{"compound": "K2CdBr3Cl", "space_group": "Immm", "method": "r2SCAN", "non-SOC r2SCAN band gap [eV]": 3.24}
{"compound": "BaLaCuTe2Se", "space_group": "Cmcm", "method": "r2SCAN+rVV10", "magnitude of the La quadrupole coupling constant [MHz]": 19.4, "highest NQR transition frequency for La [MHz]": 4.16, "main component V_zz of the EFG tensor at Cu [×10²¹ V/m²]": -1.15, "copper electric field gradient (EFG) asymmetry parameter": 0.33, "magnitude of the Cu quadrupole coupling constant [MHz]": 6.11, "highest NQR transition frequency for Cu [MHz]": 3.11}